r2SCAN+rVV10 predicts that V2Se3S (Pm, no. 6) has an average QTAIM charge of V of 1.44 e, an average QTAIM charge of Se of -0.67 e and an average QTAIM charge of S of -0.88 e.